{"formula": "BaCaSn2O6", "sg": "Imm2", "xc": "r²SCAN+D3(BJ)", "remark": "doubtful", "mh* (harmonic average over directions) [mₑ]": 2.083}
{"formula": "Cs4SnPbSb4", "sg": "I222", "xc": "PBEsol", "remark": "doubtful: the gap is so narrow that the bands may be inverted", "mh* (harmonic average over directions) [mₑ]": 0.701}
{"formula": "CaPb3Te2Br4", "sg": "Pm", "xc": "r²SCAN+rVV10", "mh* (harmonic average over directions) [mₑ]": 2.249, "highest zone-center phonon frequency of the computed cell [cm⁻¹]": 194.8, "formation energy referenced to the R-3m phases of Pb2TeBr2 and Ca2TeBr2 [meV per atom]": -0.929}
{"formula": "Mg4STe3", "sg": "P3m1", "xc": "MS1", "mh* (harmonic average over directions) [mₑ]": 0.583}